{"formula": "MgZrSb", "sg": "P4/nmm", "xc": "r2SCAN", "resistivity times mean free path, ρλ (along c) [10⁻¹⁶ Ω m²]": 706.2}
{"formula": "tetragonal Al3Ni2V", "sg": "P4/mmm", "xc": "r2SCAN", "resistivity times mean free path, ρλ (along c) [10⁻¹⁶ Ω m²]": 12.29}
{"formula": "trigonal Sn2LaGe2", "sg": "P-3m1", "xc": "r2SCAN", "resistivity times mean free path, ρλ (along c) [10⁻¹⁶ Ω m²]": 20.48}
{"formula": "SrMg2La", "sg": "P4/mmm", "xc": "BLYP", "resistivity times mean free path, ρλ (along c) [10⁻¹⁶ Ω m²]": 33.44}
{"formula": "trigonal Al3Au2", "sg": "P-3m1", "xc": "r2SCAN", "resistivity times mean free path, ρλ (along c) [10⁻¹⁶ Ω m²]": 13.53}
{"formula": "Ti2Al", "sg": "P63/mmc", "xc": "r2SCAN", "resistivity times mean free path, ρλ (along c) [10⁻¹⁶ Ω m²]": 9.819}
{"formula": "tetragonal Al2ZnPtLa", "sg": "I4mm", "xc": "r2SCAN", "resistivity times mean free path, ρλ (along c) [10⁻¹⁶ Ω m²]": 21.84}
{"formula": "rhombohedral Al4PdSi", "sg": "R-3m", "xc": "r2SCAN", "resistivity times mean free path, ρλ (along c) [10⁻¹⁶ Ω m²]": 27.32}
{"formula": "tetragonal InAuBaGe2", "sg": "I-4m2", "xc": "PBEsol", "resistivity times mean free path, ρλ (along c) [10⁻¹⁶ Ω m²]": 39.78}
{"formula": "Ti4CoSi", "sg": "I422", "xc": "r2SCAN", "resistivity times mean free path, ρλ (along c) [10⁻¹⁶ Ω m²]": 8.386}
{"formula": "hexagonal PtCaP", "sg": "P6_3/mmc", "xc": "r2SCAN", "resistivity times mean free path, ρλ (along c) [10⁻¹⁶ Ω m²]": 80.81}
{"formula": "CaPt3B", "sg": "P-6m2", "xc": "r2SCAN", "resistivity times mean free path, ρλ (along c) [10⁻¹⁶ Ω m²]": 25.91}
{"formula": "tetragonal WMo5", "sg": "P4/mmm", "case": "at the lattice parameters of Ta5W", "xc": "r2SCAN", "resistivity times mean free path, ρλ (along c) [10⁻¹⁶ Ω m²]": 8.029}
{"formula": "trigonal BaSi2", "sg": "P-3m1", "case": "external pressure of 4 GPa", "xc": "r2SCAN", "resistivity times mean free path, ρλ (along c) [10⁻¹⁶ Ω m²]": 28.45}
{"formula": "tetragonal Ni2PdPtSi2", "sg": "P4mm", "case": "+1.6% [001] uniaxial strain", "xc": "r2SCAN", "resistivity times mean free path, ρλ (along c) [10⁻¹⁶ Ω m²]": 33.89, "energy relative to the unstrained cell [meV/atom]": 2.693, "uniaxial stress, positive in tension [GPa]": 4.134}
{"formula": "tetragonal AlScSi", "sg": "I4_1md", "xc": "r2SCAN", "resistivity times mean free path, ρλ (along c) [10⁻¹⁶ Ω m²]": 61.00}